{"formula": "Si: silicon with 3 B and 1 Ga added, and 3 Si removed, structure 667d47", "xc": "PBEsol", "energy relative to the starting structure [eV]": -0.42}